| Formula | Symmetry | Theory | Atomic volume [Å3/atom] |
|---|---|---|---|
| Ba2CaZn3O3S3 | R3 | r2SCAN+D3(BJ)-ATM | 19.6 |